Computed values

Q: What does rev-vdW-DF2 give for pseudomorphic Pt on Ir(100) (remark: the same calculation in r2SCAN+rVV10 missed its lab check on wetting)?
A: The energy change per atom on transferring metal from its unstrained bulk to monolayer 1 (negative when it wets) is -0.50 eV, the differential formation energy per atom of monolayer 2 (reference: unstrained bulk metal) is 0.03 eV, the differential formation energy per atom of monolayer 3 (reference: unstrained bulk metal) is 0.07 eV, the first-monolayer wetting energy per unit area relative to the bulk metal (negative = wetting) is -1.09 J/m2 and the burial energy per atom of the first monolayer, below the substrate's top layer is 0.79 eV.

Task: estimate the RPBE result for pseudomorphic Fe on Rh(110) (remark: the same calculation in r2SCAN+rVV10 missed its lab check on wetting).
Answer: energy change per atom on transferring metal from its unstrained bulk to monolayer 1 (negative when it wets) -0.24 eV, differential formation energy per atom of monolayer 2 (reference: unstrained bulk metal) 0.29 eV, differential formation energy per atom of monolayer 3 (reference: unstrained bulk metal) -0.02 eV, first-monolayer wetting energy per unit area relative to the bulk metal (negative = wetting) -0.36 J/m2, average energy per atom to desorb the whole first monolayer as free atoms 4.51 eV and burial energy per atom of the first monolayer, below the substrate's top layer 0.04 eV

Q: What does PBEsol give for pseudomorphic Os on W(110) (remark: the same calculation in r2SCAN+rVV10 missed its lab check on wetting)?
A: The energy change per atom on transferring metal from its unstrained bulk to monolayer 1 (negative when it wets) is 0.16 eV, the differential formation energy per atom of monolayer 2 (reference: unstrained bulk metal) is 0.62 eV, the differential formation energy per atom of monolayer 3 (reference: unstrained bulk metal) is 0.44 eV, the first-monolayer wetting energy per unit area relative to the bulk metal (negative = wetting) is 0.36 J/m2 and the average energy per atom to desorb the whole first monolayer as free atoms is 9.30 eV.

Q: What does rev-vdW-DF2 give for epitaxial Nb strained to the in-plane lattice of Pd(100) (remark: the same calculation in r2SCAN+rVV10 missed its lab check on wetting)?
A: The energy change per atom on transferring metal from its unstrained bulk to monolayer 1 (negative when it wets) is 0.08 eV, the differential formation energy per atom of monolayer 2 (reference: unstrained bulk metal) is -0.34 eV, the differential formation energy per atom of monolayer 3 (reference: unstrained bulk metal) is 0.29 eV, the first-monolayer wetting energy per unit area relative to the bulk metal (negative = wetting) is 0.16 J/m2 and the burial energy per atom of the first monolayer, below the substrate's top layer is -1.29 eV.